Simulation summary

CsLuSe2 [P63/mmc, #194] by r²SCAN+rVV10 → net moment 0.00 μB per atom
Sr3O(OH)4 [R-3m, #166] by vdW-DF-cx → net moment 0.00 μB per atom
Sr3Sb2O3 [P63, #173] by r²SCAN → net moment 0.00 μB per atom
LaNiZnGe2 [I4mm] by r²SCAN → net moment 0.00 μB per atom